Calculated properties

- hydrogen-passivated Si0.5Ge0.5(100)-2×1 surface with a single H bonded to every dimer atom, etch step (*Ge)(*Si)(*SiH)GeH + F2(g) → (*Si)(*SiH)GeHF + *GeF (F2 breaking the Ge-Ge back bond), at the Ge that starts bonded to H at 1.54, Si at 2.40, Si at 2.46 and Ge at 2.44 Å, whose 2.44 Å bond breaks, 1.22 nm² cell: r²SCAN+rVV10 (remark: one random arrangement of the alloy) change in outward dipole moment per cell after the reaction step and removal of any gaseous product, relative to the surface before the step -0.14 e Å
- CH2CH2OH adsorbed on Ir(111) already carrying 2.9 CH2CHCH2 adsorbates per square nanometre, 1.03 nm² cell: rev-vdW-DF2 smallest bond length between C of the adsorbate and Ir of the surface 2.12 Å, smallest bond length between O of the adsorbate and Ir of the surface 2.24 Å, maximum C-H bond length within the adsorbate 1.11 Å, intramolecular C–C bond length of the adsorbed species 1.51 Å, internal C-O bond length of the adsorbate 1.46 Å, internal O-H bond length of the adsorbate 0.98 Å
- titanium adatom on aluminum (110): r²SCAN+rVV10 (remark: the adatom is metastable, as it's lower once it enters or rearranges the surface) energy change on exchange with a surface atom -1.159 eV
- amorphous indium zinc oxide with an atomic In:Zn ratio of 5:1, In atom (bonded to 5 O; 3.88 Å from the defect) at an O vacancy with one H 2.8 Å away (charge -1; as H on metal; the missing O was bonded to 2 In and 1 Zn; the metals nearest to the vacant site are In at 1.8 Å, Zn at 1.9 Å, In at 2.5 Å, Zn at 2.7 Å and In at 3.6 Å): HSE06 on r²SCAN geometries (remark: such values missed their lab check, which had only other elements; a learned potential made the glass; it may ionize in a larger cell; metals trap two of the electrons, and in HSE06 such forms are almost never as stable as charge +1) ¹¹⁵In quadrupole coupling C_Q (eQV_zz/h) 243 MHz
- reaction Rh(acac)(cod)* → Rh(acac)* + cod* on Rh(111) precovered with 1.3 acac per nm², 1.57 nm² cell, acac: acetylacetonate, cod: 1,5-cyclooctadiene: optB88-vdW//rev-vdW-DF2 (remark: the same calculation in rev-vdW-DF2 missed its lab check on clean surfaces' barriers; the clean surface's value is doubtful; it binds differently on the clean surface) change in apparent activation energy relative to the clean surface, both measured from the gas phase 0.73 eV
- Ru(0001), with a full layer of H in fcc hollows, S atom (in a molecule with no bond to the surface; bonded to H and C) of intact adsorbed PhSH, coverage 0.99 per nm²: RPBE ΔSCF on r²SCAN+rVV10 geometries (remark: its lab check passed, but had no case like this; a charge-transfer final state, so the main line may lie higher) S 2p3/2 core-level binding energy relative to EF (calibrated against one experimental peak) 163.33 eV
- amorphous gallium zinc oxide with an atomic Ga:Zn ratio of 1:2, O atom (bonded to 1 Ga and 3 Zn; 2.54 Å from the defect) at an O vacancy (charge +2; the missing O was bonded to 1 Ga and 2 Zn; nearest metals Zn at 2.3 Å, Zn at 2.6 Å, Ga at 2.9 Å, Zn at 3.1 Å and Zn at 3.1 Å): r2SCAN (remark: such values missed their lab check; a learned potential made the glass) C_Q(¹⁷O) -3.18 MHz, electric-field-gradient (EFG) asymmetry η 0.35
- gaseous GeMe(OH)3, name: trihydroxy(methyl)germane: G0W0@ωB97X-D3(BJ)//ωB97X-D3(BJ) BE of occupied level 1 (levels counted from the highest, degeneracies grouped) 11.3 eV, BE of occupied level 2 (levels counted from the highest, degeneracies grouped) 11.9 eV, BE of occupied level 3 (levels counted from the highest, degeneracies grouped) 13.1 eV, BE of occupied level 4 (levels counted from the highest, degeneracies grouped) 13.4 eV, BE of occupied level 5 (levels counted from the highest, degeneracies grouped) 14.5 eV, BE of occupied level 6 (levels counted from the highest, degeneracies grouped) 14.8 eV
- an As vacancy near the interface of HfO2 on GaAs(110), 0.9 Å into the GaAs from interface 1, the upper (110) face of GaAs against HfO2, at a site bonded to 3 Ga + 1 Hf: HSE06 (remark: one site in one model; this method missed its lab check) isotropic part of the 69Ga hyperfine tensor at the atom with the largest spin, charge state 0 710.3 MHz
- OH⁻-induced Ge-H bond rupture in the GeH2(SiH3)-H cluster of SiGe, with N(CH3)4⁺, in water, 3 further explicit waters, etchant at 1 mol/L, its parts already together, direct path with no adduct: ωB97M-V/SMD//B3LYP-D4 (remark: this method missed its lab check; the change with temperature is unreliable; rough, as its top isn't a saddle; ωB97M-V's barriers for Ge and SiGe are far above those from measured etch rates) free energy of activation ΔG_act (80 °C, max. rise from reactants or any prior minimum) 123.8 kJ/mol, log10(k_Eyring/s⁻¹) per bond at 80 °C with 1 mol/L pre-associated etchant -5.4
- amorphous InGaZnO_x (In/Ga/Zn molar ratio 1/3/6), Ga atom (bonded to 4 O; 3.67 Å from the defect) at an O vacancy with one H 2.9 Å away (charge -1; as H on metal; the missing O was bonded to 1 Ga and 3 Zn; the metals nearest to the vacant site are Zn at 1.7 Å, Ga at 1.7 Å, Zn at 1.7 Å, Zn at 2.6 Å and Zn at 2.9 Å): r2SCAN (remark: such values missed their lab check; a learned potential made the glass; metals trap two of the electrons, and in HSE06 such forms are almost never as stable as charge +1) C_Q(⁷¹Ga) 23.4 MHz, electric-field-gradient (EFG) asymmetry η 0.80
- adsorbate-free cubic-phase TaN(100) with structural distortion, N atom (bonded to 2 C and Zr, and to Ta of the surface; N-C 1.47 to 1.48 Å, N-Zr 2.18 Å, N-surface Ta 2.34 Å) of intact adsorbed Zr(NEtMe)4, coverage 0.65 per nm²: RPBE ΔSCF on r²SCAN+rVV10 geometries (remark: not checked against measurements; the thin slab distorts; the surface is metastable, as it has a lower form; the slab is probably too thin, so it may be 0.4 eV off; the hole is probably overscreened in this small cell) core-level N 1s binding-energy shift (relative to N bonded to 2 C and Zr in gaseous Zr(NEtMe)4, after adding the adsorbate-free surface's work function) 0.08 eV
- CaTiO3 (perovskite, 8 f.u. cell, 6 Sr in place of Ca, 6 Hf in place of Ti), one quasi-random cell, stress-free, space group P1: r²SCAN+rVV10 (remark: not checked against measurements) oxygen character of the valence-band-edge states 0.94, Ti contribution to the conduction band minimum 0.76, Hf contribution to the conduction band minimum 0.11, O contribution to the conduction band minimum 0.10
- O dangling bond (backed by two Hf) near the interface of amorphous HfO2 on monolayer MoS2, 1.2 Å into the amorphous HfO2 from interface 1, total charge 0, reaction: O-H + H′2 → O-H′ + HH′: HISS (remark: one path at one site in one model; not checked against measurements) activation barrier in the forward direction 1.42 eV, barrier height for the reverse reaction 1.42 eV, ΔE_rxn 0.00 eV
- Ti2N (dititanium nitride) in P42/mnm, #136, Cr diffusing by the vacancy mechanism, on Ti's site, paired with a vacancy of Ti, rich limits set by the pure elements or spontaneous vacancies, ignoring other compounds: optB86b-vdW on r²SCAN geometries (remark: the same calculation in r2SCAN missed its lab check; diffusion in real samples may be far faster) diffusion activation energy at the equilibrium vacancy concentration under Ti-rich conditions 6.29 eV, diffusion activation energy at the equilibrium vacancy concentration under N-rich conditions 4.12 eV
- interstitial H in amorphous In-Sn-O with an In/Sn atomic ratio of 5/1, 155-atom sample no. 5: DD-PBE0 + transition-state theory with r²SCAN prefactors (remark: a learned potential made the glass; the activation energy is too high, to judge by measurements on In-Ga-Zn oxides) Ea(D) of the defect (q = +1, 100–400 °C) 1.21 eV, log10 of the frequency factor D0 for diffusion in cm²/s, charge +1, 100–400 °C -2.3